{"compound": "RuAl2B6", "space_group": "R-3m", "system": "R-3m order with 42% unlike pairs", "method": "PET-OMAD-S (machine-learned potential)", "total energy minus that of the R-3m configuration in which 67% of pairs are unlike [meV per atom]": 26.02}